{"compound": "K2ScTlI6", "space_group": "No. 146", "system": "Se_I (site 2 of 2), 1 out of 24", "method": "r²SCAN+D3(BJ)-ATM", "total magnetic moment per cell [Bohr magnetons]": 1, "maximum local spin moment [Bohr magnetons]": 0.481}
{"compound": "ScNbO4", "space_group": "C2/m", "system": "Cd substituting for Sc, 1 in 6", "method": "LDA+U", "total magnetic moment per cell [Bohr magnetons]": 1, "maximum local spin moment [Bohr magnetons]": 0.384}
{"compound": "CuBC4N4", "space_group": "No. 215", "system": "Sn_B, 1 out of 4", "method": "r²SCAN+D3(BJ)", "total magnetic moment per cell [Bohr magnetons]": 1, "maximum local spin moment [Bohr magnetons]": 0.039}
{"compound": "hexagonal WO3", "space_group": "P6/mmm", "system": "Si substituting for O (site 1 of 2), 11.1% Si", "method": "DFT (PBEsol)", "remark": "doubtful: the moment doesn't fit the electron count, so bands are partly filled on this k-mesh", "total magnetic moment per cell [Bohr magnetons]": 0.636, "maximum local spin moment [Bohr magnetons]": 0.187}
{"compound": "NaLiSiH6", "space_group": "No. 149", "system": "neutral Li_Si, 72-atom supercell", "method": "DFT (r2SCAN)", "remark": "doubtful", "total magnetic moment per cell [Bohr magnetons]": 0.327, "maximum local spin moment [Bohr magnetons]": 0.006}
{"compound": "Cd2Zn3S2Se3", "space_group": "Cm", "system": "neutral Zn vacancy (next to 3 S and 1 Se), 30-atom cell", "method": "DFT (r2SCAN)", "remark": "doubtful: the moment doesn't fit the electron count, so bands are partly filled on this k-mesh", "total magnetic moment per cell [Bohr magnetons]": 1.068, "maximum local spin moment [Bohr magnetons]": 0.183}
{"compound": "Ga5AlN4P2", "space_group": "R3", "system": "neutral P vacancy (next to 1 Al and 3 Ga), 24-atom cell", "method": "DFT (r2SCAN)", "remark": "doubtful", "total magnetic moment per cell [Bohr magnetons]": 0.440, "maximum local spin moment [Bohr magnetons]": 0.036}
{"compound": "EuMg2H6", "space_group": "No. 123", "system": "Co_Mg, 1 out of 8", "method": "DFT (r2SCAN)", "total magnetic moment per cell [Bohr magnetons]": 29, "maximum local spin moment [Bohr magnetons]": 6.701}
{"compound": "Mg2Cd3S5", "space_group": "No. 160", "system": "Ag_Mg (site 1 of 2), 1 out of 8", "method": "PBEsol+D3(BJ)", "remark": "doubtful: the moment doesn't fit the electron count, so bands are partly filled on this k-mesh", "total magnetic moment per cell [Bohr magnetons]": 0.558, "maximum local spin moment [Bohr magnetons]": 0.111}
{"compound": "tetragonal PtS", "system": "Ta_Pt, 1 out of 16", "method": "DFT (r2SCAN)", "remark": "doubtful: the moment doesn't fit the electron count, so bands are partly filled on this k-mesh", "total magnetic moment per cell [Bohr magnetons]": 2.256, "maximum local spin moment [Bohr magnetons]": 0.857}
{"compound": "Fe4PtNi3", "space_group": "No. 51", "system": "neutral V_Ni (site 2 of 3), 32-atom supercell", "method": "hybrid DFT (HSE06)", "total magnetic moment per cell [Bohr magnetons]": 58.12, "maximum local spin moment [Bohr magnetons]": 3.325}
{"compound": "RbLi2YCl6", "space_group": "R-3", "system": "neutral Cl interstitial, 40-atom cell", "method": "DFT (PBEsol)", "total magnetic moment per cell [Bohr magnetons]": 1, "maximum local spin moment [Bohr magnetons]": 0.437}